zinc-blende InP (F-43m, No. 216), substitutional Ir on the In site (Ir(In))
functional: HSE06
nearest-neighbour Ir–P distance, charge state 0: 2.29 Å
Ir off-site displacement, q = 0: 0.18 Å
nearest-neighbour Ir–P distance, charge state -1: 2.29 Å
Ir off-site displacement, q = -1: 0.13 Å